| formula | space group | case | functional | remark | result |
|---|---|---|---|---|---|
| 180° DW on (10-10) in wurtzite-type CuI | - | IDB* (zigzag) inversion domain wall, biaxial strain +3% normal to the polar axis | GGA-PBEsol | not checked against measurements; the functionals may have ended in unlike forms of the wall | EDW 37.7 mJ/m² |
| Si dangling-bond defect of the Si_2O≡Si type near the interface of HfSiO4 on Si(001) | - | 0.7 Å into the Si from interface 1, the upper (001) face of Si against HfSiO4, total charge +1, reaction: Si-H + H in a bond of the channel → bare Si + H2 | HSE | one path at one site in one model; the reactants have a lower arrangement; this method missed its lab check | Ea,fwd 0.96 eV; reaction energy 0.27 eV |
| RuCp2 adsorbed on AlN(10-10), with one F on each top Al and one H on each top N | - | undissociated, 1.08 molecules/nm² | rev-vdW-DF2//r²SCAN+rVV10 | not checked against measurements | electronic adsorption energy ΔE_ads, exothermic negative -0.45 eV |
| substitution equilibrium [TiO(OH)4]²⁻ + C2H5NO2 ⇄ [TiO(C2H3NO2)(OH)2]²⁻ + 2 H2O in aqueous medium | - | ligand, in any protonation state: acetohydroxamate | ωB97M-V/SMD//B3LYP-D4 with 12 explicit outer waters plus a DLPNO-CCSD(T) correction found without them | not checked against measurements, and ωB97M-V/SMD's mean absolute error on binding constants is 2.5 log units | decadic logarithm of Keq at 25 °C 9.6 |
| a Ge dangling bond (backed by three Ge) near the interface of SiO2 on Ge(001) | - | 1.1 Å into the Ge from interface 2, total charge +1, reaction: Ge-H + H in a bond of the channel → bare Ge + H2 | r²SCAN + harmonic transition-state theory | one path at one site in one model; only H's modes are counted; no tunnelling; not checked against measurements | forward kinetic isotope effect, kH/kD, at 125 °C 1.9; forward kinetic isotope effect, kH/kD, at 400 °C 1.6 |
| monoclinic zirconium dioxide | - | gallium incorporated on the zirconium sublattice, charge +2, spin 3/2, about C1 symmetry, nucleus: O with 3 Zr at 2.06 to 2.14 Å, 4.72 Å from the atom with the most spin | DD-PBE0 on HSE06 geometries | a lower, rearranged state exists | a_iso(¹⁷O) -2.83 MHz; anisotropic part b of the ¹⁷O hyperfine interaction (A∥ = a_iso + 2b) -3.92 MHz; ¹⁷O quadrupole coupling constant -0.64 MHz; net spin within the atom's Voronoi cell 0.069 electrons |
| dimerized Si0.5Ge0.5(100)-(2×1) with all dimer atoms singly capped by hydrogen | - | etch step (*Ge)GeH3 + *Ge-H → *Ge + *Ge + GeH4(g) (GeH4 leaving, with a neighbour's H; once the site has reacted with 2 H2), simulation cell of 1.22 nm² | r²SCAN+rVV10 | this method missed its lab check on desorption; may include the relief of strain in an etched pit; one random arrangement of the alloy | reaction energy ΔE with the products at infinite separation 1.41 eV; desorption energy E_des of the volatile product 0.26 eV |
| cubic tungsten (W) | No. 229 | random distribution of Cl on the W sublattice, concentration of 6.0 per 100 host sites, no thermal vibrations, isotropic average | r²SCAN + Kubo-Greenwood on PBEsol geometries | spin-orbit coupling, which is left out, would probably raise it; many defects may have changed form on relaxing | residual electrical resistivity 72.7 μΩ cm; ratio of residual resistivity ρ0 to defect content 12 μΩ cm per % of sites |
| monoclinic gallium(III) oxide | - | vanadium incorporated on the gallium sublattice, 4-fold O-coordinated Ga site, mean distance 1.84 Å, total magnetic moment 0 μB for q = +2 and 1 μB for q = +1, metastable configuration for q = +1 | r²SCAN + one-dimensional multiphonon theory with HSE06 coupling | from an extrapolated curve; other routes probably dominate; such values missed their lab check badly, and real capture can be far faster | σn(T = 300 K) for direct multiphonon capture of an electron at a defect of charge +2 9.5e-15 cm² |
| hydroxylated monoclinic HfO2(-111), with 2.3 terminal OH and 2.3 bridging OH per nm² | - | band of the skeletal bend at C bonded to C and three F (mixed with the symmetric C-F stretch of CF bonded to C and two F; skeletal bend at C bonded to C and two O; the highest in wavenumber of 4 such; one mode per cell) at the reacting site after the step OH* + CF3COOH → O2CCF3* + H2O, 1.3 nm² cell | GGA-PBEsol | not checked against measurements; the product may have lower forms | infrared intensity per cell for polarization perpendicular to the surface 32 km/mol |
| CoSi2 | Fm-3m | randomly placed Al atoms on Si sites, 12.1 per 100 lattice sites, or 18% of the Si sites | GGA-PBEsol | - | ρ_calc 4.94 g/cm^3; volumetric strain with respect to the ideal crystal with an equal number of sites (error bar of at least 0.5 percentage points) 2.7 % |
| Si vacancy near the interface of nitrided SiO2 on Si0.75Ge0.25(110) strained to Si | - | 8.5 Å into Si0.75Ge0.25 from interface 1, local environment 3 Ge + 1 Si | HSE | one site in one model; one charge is only metastable; this method missed its lab check | trap energy ET − Ev in Si0.75Ge0.25 band-edge reference, vertical transition -2 → -3 1.28 eV; relaxation energy after the vertical transition from charge -2 to -3 0.14 eV; trap energy ET − Ev in Si0.75Ge0.25 band-edge reference, vertical transition -3 → -2 1.00 eV; relaxation energy after the vertical transition from charge -3 to -2 0.14 eV; ΔQ (-2/-3) 3.3 amu^½ Å |